Task: estimate the GGA-PBEsol result for a (10-10) slab of Ni3Nb in P6_3/mmc (8.8 Å thick layer).
Answer: surface formation energy 2.53 J m-2

Q: What does r2SCAN+D3(BJ)-ATM give for a (100) slab of GaIn5As2Sb4 in C2 (6.7 Å thick layer)?
A: The surface formation energy is 0.60 J m-2.

Q: What does HSEsol+SOC give for the (11-20) surface of PdAuIn in R-3m (8.8 Å film) (remark: doubtful: it includes the strain energy of another functional's geometry)?
A: The surface formation energy is 0.91 J m-2.

Task: estimate the WC result for a (010) slab of Na2CsF3 in Immm (6.9 Å thick layer) (remark: doubtful: it includes the strain energy of another functional's geometry).
Answer: surface formation energy 0.27 J m-2